Simulation summary

We ran PBE+D3(BJ) on Bi₂Sb₂STe₅ (C2/m, no. 12) and found that its ΔEf is -0.20 eV/atom. When CsCuO (I4/mmm) is calculated with r²SCAN, the mass per unit volume is 4.780 g/cm^3, the ⟨dNN⟩ is 2.224 Å, the length of lattice vector a is 9.756 Å, the c is 6.203 Å and the Cs-site bond length averaged over the 4 nearest neighbours is 3.069 Å.